Calculated properties

crystal & space group & functional & Θ$_D$ (elastic) [K] \\
\hline
TaP$_2$ & P-1, no. 2 & PET-OMAD-S (machine-learned potential) & 452.6 \\
Mo2GaC & P-6m2 & GGA-PBEsol & 539.2 \\
LuRhH$_6$ & R-3m, no. 166 & GGA-PBEsol & 429.4 \\
ordered Ga$_{0.75}$Al$_{0.25}$P$_{0.75}$Sb$_{0.25}$ & Amm2, no. 38 & MACE-MPA-0 (machine-learned potential) & 347.1 \\
NaGaSbH & P3m1 & GGA-PBEsol & 248.1 \\
Li$_2$MgCl$_4$ & Cmmm, no. 65 & PET-OMat-S (machine-learned potential) & 309.0 \\
TiSiC2 & P-4m2 & BEEF-vdW & 633.7 \\
Zr$_4$N$_3$O & Cmmm, no. 65 & GGA-PBEsol & 618.5 \\
KGaSi & P6$_3$/mmc, no. 194 & BEEF-vdW & 323.7 \\
ordered Ga$_{0.5}$Al$_{0.5}$P$_{0.5}$Sb$_{0.5}$ & I2$_1$2$_1$2$_1$, no. 24 & MACE-MPA-0 (machine-learned potential) & 320.4 \\
Li$_5$InO$_4$ & P2/m, no. 10 & GGA-PBEsol & 618.9 \\
La$_3$Al$_2$ & Immm, no. 71 & SG4 & 241.0 \\
Co$_3$Pt$_6$NiPd$_2$ & P-1, no. 2 & EAM (force field) & 291.0 \\
SrIn$_2$PbCl$_6$ & R3, no. 146 & GGA-PBEsol & 118.2 \\
MgCdSnS$_3$ & P3m1, no. 156 & GGA-PBEsol & 321.9 \\
K$_4$H$_3$Br & Pmmm, no. 47 & PET-MAD-S 1.6 (machine-learned potential) & 256.8 \\